crystal, symmetry, system, method, remark, result
B2 WMo, Pm-3m, -1% isotropic strain within the (001) plane, SevenNet-0 (machine-learned potential), without LO-TO splitting, highest zone-center phonon 109 cm⁻¹
Mo3MnIr4, Cmmm, -, DFT-r2SCAN, doubtful, volume 14.6 Å³ per atom